compound & space group & system & theory & result & expt. \\
\hline
Ga4BAs5 & I-4 & - & HSE06 & theoretical lowest direct band-gap energy E_dir 1.905 eV & - \\
wurtzite CdS & P63mc & +2% uniaxial strain along [0001] & B3PW91 & theoretical lowest direct band-gap energy E_dir 2.445 eV & unstrained CdS (P63mc): band gap 2.4 eV (295 K) \\
TiRuAl2 & F-43m & - & HSEsol & theoretical lowest direct band-gap energy E_dir 0.854 eV & - \\
Al2STe2 & I41md & - & HSE06 & theoretical lowest direct band-gap energy E_dir 2.459 eV & - \\
WTe2 & R3m & - & LDA & theoretical lowest direct band-gap energy E_dir 1.243 eV & - \\
wurtzite MgTe & P6_3mc & - & r2SCAN & theoretical lowest direct band-gap energy E_dir 3.158 eV & band gap 3.49 eV (β, wurtzite, direct) \\
MgLa2O4 & Imma & - & r²SCAN+D3(BJ)-ATM & theoretical lowest direct band-gap energy E_dir 3.699 eV & - \\
RbZnSbI6 & P312 & - & RS-DDH & theoretical lowest direct band-gap energy E_dir 3.652 eV & - \\
Sr2AlVO6 & Fm-3m & - & PBEsol & theoretical lowest direct band-gap energy E_dir 1.342 eV & - \\
Na2Mg2SbBi & P4mm & - & RS-DDH & theoretical lowest direct band-gap energy E_dir 1.089 eV & - \\
KHg2AlS4 & I222 & - & AM05 & theoretical lowest direct band-gap energy E_dir 1.903 eV & - \\
CaBeF4 & I41/a & +1.8% shear strain between [110] and [001] & PBE0 & theoretical lowest direct band-gap energy E_dir 11.14 eV; energy relative to the unstrained structure 0.469 meV atom⁻¹; tangential stress 0.761 GPa & - \\